YGaGe [Cc, monoclinic]; r2SCAN; field gradient Vzz (Ge) -4.72 ×10²¹ V/m²; field gradient's asymmetry (Ge) 0.65; quadrupole coupling size (Ge) 22.4 MHz; highest NQR line (Ge) 3.60 MHz